Ba3InB9O18 in P6_3/m | r2SCAN meta-GGA | theoretical least direct gap: 6.00 eV
Sr2MnSn2O8 in C2/m | r²SCAN+U | rms displacement along one axis at 0 K (Sr): 0.039 Å | rms displacement along one axis at 0 K (Mn): 0.035 Å | rms displacement along one axis at 0 K (Sn): 0.031 Å | rms displacement along one axis at 0 K (O): 0.055 Å
CoVO4 in Cmcm, at T = 600 K | r²SCAN+U | lattice thermal conductivity (a): 15 W/(m K) | lattice thermal conductivity (b): 14 W/(m K) | lattice thermal conductivity (c): 17 W/(m K)
Ca2AlTiSi2O9F in P1 | r2SCAN meta-GGA (remark: signs depend on the cell's orientation) | piezoelectric strain coefficient (d21): 0.3 pC/N | piezoelectric strain coefficient (d22): -0.1 pC/N | piezoelectric strain coefficient (d23): -0.2 pC/N | piezoelectric strain coefficient (d24): -0.8 pC/N | piezoelectric strain coefficient (d25): -0.4 pC/N | piezoelectric strain coefficient (d26): 0.9 pC/N
CaAl2S4 in Pnma, at T = 300 K | r2SCAN meta-GGA | lattice thermal conductivity (a): 3.1 W/(m K) | lattice thermal conductivity (b): 3.8 W/(m K) | lattice thermal conductivity (c): 4.4 W/(m K)
Rb2PO3F in Pnma | r2SCAN meta-GGA | rms displacement at 298 K (O, a): 0.203 Å | rms displacement at 298 K (O, b): 0.161 Å | rms displacement at 298 K (O, c): 0.158 Å | rms displacement at 298 K (F, a): 0.115 Å | rms displacement at 298 K (F, b): 0.282 Å | rms displacement at 298 K (F, c): 0.189 Å
HoIrSi3 in I4mm | r²SCAN + spin-orbit coupling (remark: The undoped crystal's own electrons and holes change the coefficient by 10 μV/K or more up to 10²¹ per cm³ at 300 K, up to 10²¹ at 600 K and up to 10²¹ at 900 K, and the second set's often at heavier doping and lower temperature too. Those values hang on the overlap, and on giving electrons and holes the same relaxation time. In the DFT code and without spin-orbit coupling, HSE06 gives these bands no gap) | undoped conductivity over relaxation time (a, 300 K): 340 ×10¹⁸ per Ω m s | undoped conductivity over relaxation time (a, 600 K): 350 ×10¹⁸ per Ω m s | undoped conductivity over relaxation time (a, 900 K): 350 ×10¹⁸ per Ω m s | undoped conductivity over relaxation time (c, 300 K): 340 ×10¹⁸ per Ω m s | undoped conductivity over relaxation time (c, 600 K): 340 ×10¹⁸ per Ω m s | undoped conductivity over relaxation time (c, 900 K): 340 ×10¹⁸ per Ω m s
alpha2-Ti3Al | r2SCAN meta-GGA | thermal pressure at 300 K (a): 3.0 MPa/K | thermal pressure at 300 K (b): 3.0 MPa/K | thermal pressure at 300 K (c): 2.8 MPa/K
Y2Pd4P3 in I-4m2 | r2SCAN meta-GGA | plasma energy: 2.9 eV | root mean square Fermi speed: 0.49 ×10⁶ m/s | states of both spins at Fermi level: 0.23 per eV per atom | electron phonon coupling lambda: 0.54 | transport electron phonon coupling: 0.67 | phonon energy below which half of the transport coupling lies: 5.7 meV
ScIr2In in P4/mmm | r2SCAN meta-GGA | plasma energy (a): 3.0 eV | plasma energy (c): 3.9 eV
LiSrAs in Pnma | r²SCAN + spin-orbit coupling | undoped conductivity over relaxation time (a, 900 K): 0.00066 ×10¹⁸ per Ω m s | undoped conductivity over relaxation time (b, 900 K): 0.0011 ×10¹⁸ per Ω m s | undoped conductivity over relaxation time (c, 900 K): 0.00062 ×10¹⁸ per Ω m s
MgZn3F8 in Cm | r2SCAN meta-GGA (remark: without LO-TO splitting) | highest zone-center phonon: 594 cm⁻¹